Computed values

α-cristobalite SiO2(101) with 4.9 Q³ silanols/nm², C atom (in C8H17CoN2; bonded to H, N and 2 C; one of 2 alike) of the adsorbed product of the step O-H* + Co(iPr-amd)2 → O-Co(iPr-amd)* + HiPr-amd (iPr-amd = N,N'-diisopropylacetamidinato), 0.61 nm⁻² coverage / r2SCAN+rVV10 (remark: the product may have lower forms) / interatomic distance between bonded C and H atoms: 1.10 Å / interatomic distance between bonded C and N atoms: 1.46 Å / d_min(C–C): 1.52 Å / largest bond length d(C–C): 1.53 Å / height h above the top non-H atom of the adsorbate-free slab: 2.3 Å
hydroxylated anatase TiO2(001), with 4.7 terminal OH per nm², C atom (in C2H8N, which has no bond to the surface; bonded to 3 H and N; one of 2 alike) of reacted HNMe2 (turned into C2H8N (with H from the slab, with no bond to the surface)), coverage 0.78 per nm² / r2SCAN+rVV10 (remark: the real surface's full reconstruction is left out; other products may be lower) / interatomic distance between bonded C and H atoms: 1.09 Å / interatomic distance between bonded C and N atoms: 1.48 Å / height h above the top non-H atom of the adsorbate-free slab: 2.5 Å